Computed values

H<sub>3</sub>PO<sub>4</sub> + Ti(OH)(OSiH<sub>3</sub>)<sub>3</sub> = Ti(OH)(OSiH<sub>3</sub>)<sub>2</sub>(OP(O)(OH)<sub>2</sub>) + SiH<sub>3</sub>(OH) (aqueous, forward reaction) (undissociated molecules at 1 mol/L in pure water, no explicit solvent) was studied in ωB97M-V/C-PCM//B3LYP-D4 (remark: checked against only a few measurements), where its ΔG of reaction (25 °C) equals 15.3 kJ/mol.
Within r²SCAN on HSE06 geometries, Pd on Al's site in alpha-Al2O3 [R-3c] (charge -2, spin 1/2, about C1 symmetry, nucleus: Pd with 6 O at 2.07 to 2.43 Å, part of the defect and with the most spin) (remark: transition-metal guests' couplings missed their lab check; the orbital term is left out, and may be large) is found to have an A<sub>iso</sub>(¹⁰⁵Pd) of 122 MHz and a dipolar ¹⁰⁵Pd hyperfine coupling constant T (A∥ = A<sub>iso</sub> + 2T) of -42.6 MHz.
Within r²SCAN, an O atom (bonded to 1 In, 2 Ga and 1 Zn; 2.72 Å from the defect) at an O vacancy holding one H (charge +1; as H on metal; the missing O was bonded to 3 Ga and 1 Zn; nearest metals Ga at 1.8 Å, Ga at 2.0 Å, Ga at 2.4 Å, Zn at 2.6 Å and Ga at 3.6 Å) in amorphous In-Ga-Zn-O (In:Ga:Zn = 1:4:1) (remark: not checked against measurements; a learned potential made the glass; without the cell's charged background, about 0.2 eV higher per unit of positive charge; with the core hole its sign may differ) is found to have an initial-state O 1s core-level binding energy shift relative to the O average in the defect-free film of 0.24 eV and an initial-state chemical shift of the O 1s XPS binding energy from the same atom's defect-free value of 0.13 eV.
A Cl atom (bonded to Si; one of 2 alike) of intact adsorbed SiHCl3 on bare AlN(10-10) (coverage 1.08 per nm²) was studied in r²SCAN ΔSCF on r²SCAN+rVV10 geometries (remark: its lab check passed, but had no case like this; partly dissociated, with a bond stretched by over 18%; at best metastable, as a reacted form is lower), where its Cl 2p3/2 binding energy (referenced to the vacuum level of the adsorbate-free surface, calibrated to one measured line) equals 204.81 eV.
The reaction O-H* + O-Zr(C5H5)(NMe2)2* → (O)2Zr(C5H5)(NMe2)* + HNMe2 (later ligand exchange; following O-H* + ZrCp(NMe2)3 → O-Zr(C5H5)(NMe2)2* + HNMe2; the grafted Zr is bonded to two O of the surface) on hydroxylated monoclinic HfO<sub>2</sub>(-111) with 2.3×10¹⁴ cm⁻² terminal and 2.3×10¹⁴ cm⁻² bridging OH groups (1.31 nm² cell) was studied in ωB97M-V//r²SCAN+rVV10 (remark: r2SCAN+rVV10 missed its lab check on barriers; a higher saddle may lie on the way), where its E<sub>act</sub> equals 1.36 eV, its ΔE‡_rev (adsorbed products) equals 0.49 eV and its overall energy barrier including desorption (largest rise from any state to a later one) equals 1.55 eV.
A Zn atom (bonded to 5 O; 3.50 Å from the defect) at an O vacancy with one H 2.4 Å away (charge -1; as H on metal; the missing O was bonded to 4 Zn; the metals nearest to the vacant site are Zn at 1.6 Å, Zn at 1.6 Å, Zn at 1.8 Å, Zn at 2.3 Å and Zn at 3.2 Å) in amorphous Ga-Zn oxide (Ga:Zn = 1:5) was studied in LAK on r²SCAN geometries (remark: such values missed their lab check; a learned potential made the glass; the structure isn't a minimum in HSE06; it may ionize in a larger cell; metals trap two of the electrons, and in HSE06 such forms are almost never as stable as charge +1), where its electric quadrupole interaction constant C_Q(⁶⁷Zn) equals 7.0 MHz.
the reaction of Ga(C<sub>2</sub>H<sub>5</sub>)<sub>2</sub>Cl with HCl to form Ga(C<sub>2</sub>H<sub>5</sub>)Cl<sub>2</sub> and C<sub>2</sub>H<sub>6</sub> in the gas phase was studied in transition-state theory with Eckart tunneling on PW6B95-D3(BJ)//ωB97X-D3(BJ) (remark: the same calculation in ωB97M-V missed its lab check on rates), where its base-10 logarithm of the limiting high-pressure rate constant k<sub>∞</sub> in cm³ molecule⁻¹ s⁻¹ at 100 °C equals -18.0, its base-10 logarithm of the limiting high-pressure rate constant k<sub>∞</sub> in cm³ molecule⁻¹ s⁻¹ at 200 °C equals -17.0, its base-10 logarithm of the limiting high-pressure rate constant k<sub>∞</sub> in cm³ molecule⁻¹ s⁻¹ at 300 °C equals -16.4 and its base-10 logarithm of the limiting high-pressure rate constant k<sub>∞</sub> in cm³ molecule⁻¹ s⁻¹ at 400 °C equals -15.8.
the reaction of TaH<sub>2</sub>(CH<sub>3</sub>)Cl<sub>2</sub> with H<sub>2</sub> to form TaH<sub>3</sub>Cl<sub>2</sub> and CH<sub>4</sub> in the gas phase was studied in ωB97X-D3(BJ), where its Ta–C interatomic distance for the bond that reacts in the first reactant equals 2.12 Å, its MBO(Ta–C) for the reacting bond in the first reactant equals 1.11, its Hirshfeld charge of Ta in the first reactant equals 0.59 e, its second-reactant H-H bond length for the bond that reacts equals 0.76 Å and its second-reactant H–H Mayer bond order for the bond that reacts equals 1.00.
molybdenum interstitial in amorphous GeS<sub>2</sub> (mean over cells' lowest sites) was studied in r²SCAN+rVV10 on r²SCAN geometries (remark: not checked against measurements; a learned potential made the glass; the guest binds to a flaw of the glass in some cells; inside a band), where its (4+/3+) charge transition level above the VBM equals -0.85 eV and its (3+/1+) charge transition level above the VBM equals -0.22 eV.
the reaction Al(CH3CH(CH2)CH3)3F* + ZrF3* → Al(CH3CH(CH2)CH3)2F* + Zr(CH3CH(CH2)CH3)F3* on Al-terminated D023-ZrAl3(110) was studied in rev-vdW-DF2 (remark: this method puts whole depositions too far uphill), where its energy of reaction with all species adsorbed separately equals -0.84 eV.
The reaction Bi(CH3)3(g) → Bi(CH3)2* + CH3* (dissociative adsorption; Bi(CH3)2 goes to the In atom and CH3 to the P atom) at the two atoms of one dimer (bare In and bare P) on adsorbate-free InP(001)-2×4 with mixed dimers (2.77 nm² cell) was studied in r²SCAN+rVV10, where its ZPVE correction to ΔE‡ referenced to the adsorbed reactants equals -0.05 eV, its ZPE correction to the TS energy (relative to separated reactants) equals -0.03 eV, its ZPE correction to E<sub>ads</sub> (before reaction) equals 0.02 eV and its ΔZPE of reaction from the separated reactants to the product equals 0.05 eV.
the gas-phase reaction Ru(cyclo[CHCHCHCHN])(EtCp) + Si(CH3)(OSiH3)3 → Ru(cyclo[CHCHCHCHN])(CH3) + Si(OSiH3)3(cyclo[C(CH2CH3)CHCHCHCH]) (second reactant: a molecular model of a methyl; surface modeled: a low-k organosilicate) was studied in PW6B95-D3(BJ)//ωB97X-D3(BJ) (remark: not checked against measurements), where its singlet TS enthalpy at 298 K with respect to the isolated reactants (step 1 of 2) equals 240.6 kJ/mol.
An ordered monolayer of the thiol C6H5F9S (R-SH → RS* + ½ H2, R = 1H,1H,2H,2H-perfluorohexyl) on bare Pt(111) surface (2.5 molecules per nm², 1 per cell) was studied in r²SCAN+rVV10 on rev-vdW-DF2 geometries (remark: not checked against measurements), where its SAM formation energy per molecule vs the unfunctionalized surface and gas-phase precursor (negative if exothermic) equals -2.41 eV and its bare-surface work function Φ<sub>0</sub> equals 5.84 eV.
Within ωB97X-D3(BJ), the transition state of the gas-phase oxidative addition RhH(PF3)3 + HCl → RhH2Cl(PF3)3 (singlet path) is found to have an imaginary frequency magnitude of 794 cm⁻¹ and a sum of Hirshfeld charges on the atoms of the first reactant of 0.13 e.
Within r²SCAN-D4//ωB97X-D3(BJ), the gas-phase protonolysis MoO<sub>2</sub>F<sub>2</sub> + CH<sub>3</sub>CH(CH<sub>3</sub>)OH → MoO<sub>2</sub>(CH<sub>3</sub>CH(CH<sub>3</sub>)O)F + HF (remark: the same calculation in ωB97M-V missed its lab check on activation energies; the saddle lies below the separated products) is found to have an enthalpic barrier at 298 K from infinitely separated reactants along the singlet reaction path of -9.1 kJ/mol.
Within HSEsol, a Si-on-Hf antisite defect complexed with a Si-on-Hf antisite defect (Si<sub>Hf</sub>–Si<sub>Hf</sub>) in HfSiO<sub>4</sub> (hafnium orthosilicate) [#141] (in its lowest form at each charge) (remark: not checked against measurements) is found to have a (1+/0) charge transition level above the VBM of 0.47 eV, a pressure coefficient of ε(+1/0) − E<sub>V</sub> of -130 meV/GPa and a pressure derivative of the (+1/0) level depth below the conduction-band minimum of 153 meV/GPa.
the reaction CH3OH* → CH3O* + H* on Sc/Si-terminated ScSi(010) (axes c < a < b) was studied in optB88-vdW//rev-vdW-DF2 (remark: the same calculation in rev-vdW-DF2 missed its lab check), where its activation energy from the adsorbed reactant equals 0.41 eV and its saddle-point energy with respect to the gaseous reactant equals -0.59 eV.
Within HSE06, interstitial H next to interstitial H in ZrSiO4 [I41/amd] (charge +1, spin 1/2, about C1 symmetry, nucleus: O with 1 Si at 1.61 Å and 2 Zr at 2.17 to 2.20 Å, 2.17 Å from the atom with the most spin) (remark: this charge is never the stable one; the sign means little, as η is near 1) is found to have an e²qQ/h for ¹⁷O of 2.74 MHz and a η of 0.90.
Within ωB97M-V//r²SCAN+rVV10, the ligand transfer F* + Ga(CH3)3 → CH3* + GaF(CH3)2, which hands CH3 to a top Zr atom (originally bonded to 5 F and 3 O) on fluorinated (-111) facet of m-ZrO<sub>2</sub> carrying 18.0 F per square nanometre (1.33 nm² cell) (remark: r2SCAN+rVV10 missed its lab check on barriers; a lower path may exist; the starting site has a lower form; the surface is metastable, as it has a lower form) is found to have an E<sub>a</sub> from the adsorbed state of 0.66 eV, a transition-state energy relative to the separated reactants of 0.08 eV and a barrier for the reverse step, starting from the adsorbed products of 0.54 eV.
Within RPBE//rev-vdW-DF2, the reaction Rh(Me-amd)(CO)2* → Rh(CO)2* + Me-amd* on Rh(111) precovered with 5.1 C2H5 per nm² (1.57 nm² cell, Me-amd: N,N'-dimethylacetamidinate) (remark: any barrier to entering the layer is left out; no saddle, and the path may rise further) is found to have an E<sub>max</sub> of the proposed path vs. gas-phase reactant of 3.82 eV.
Within HSE06, O_i in a-Ga<sub>2</sub>O<sub>3</sub> (remark: a learned potential made the glass; not checked against measurements; a lower hop is often missed) is found to have a standard deviation over sites of the lowest single-hop barrier (charge -2, the spare oxide ion moves on) of 0.42 eV.
The band of the bend of OH bonded to two Zn (the higher in wavenumber of 2 such; one mode per cell) at the reacting site after the step O-H* + SiH3(NiPr2) → O-SiH3* + HNiPr2 on a-InGaZnO<sub>4</sub> with 6.9 surface OH sites per nm² (1.2 nm² cell) was studied in GGA-PBEsol (remark: not checked against measurements; one small patch, and a learned potential made the glass; the product may have lower forms; rough, from few k-points), where its IR band intensity per simulation cell (sum over both field directions parallel to the surface) equals 210 km/mol.
Within HSE06, a Mg substitutional on B complexed with a C substitutional on B (Mg<sub>B</sub>–C<sub>B</sub>) in hexagonal boron nitride (at the measured lattice, charge -1, spin 1/2, about C1 symmetry, nucleus: B with 3 N at 1.43 to 1.44 Å, 2.47 Å from the atom with the most spin) (remark: this charge is never the stable one) is found to have a C<sub>Q</sub>(¹¹B) of 3.54 MHz, a η of 0.01, a net spin within the atom's Voronoi cell of 0.026 electrons, a PAW-sphere s spin population of the atom of 0.001 electrons and a PAW-sphere p spin population of the atom of 0.014 electrons.
Within HSE06-D3(BJ)//r²SCAN+rVV10, the reaction SiH2Cl2(g) + H* → SiH2Cl* + HCl(g) (exchange with a surface group; the molecule's Cl atom bonds to the surface group's H atom, and the rest of the molecule stays on the surface) at a surface N atom on H-covered GaN(000-1) surface (H on three top atoms in four, 1.05 nm² cell) (remark: not checked against measurements; the products lie above the transition state; the saddle covers only part of the step) is found to have an E<sub>a</sub> from the adsorbed state of 0.11 eV, a transition-state energy relative to the separated reactants of -1.87 eV and an overall energy barrier including desorption (largest rise from any state to a later one) of 2.09 eV.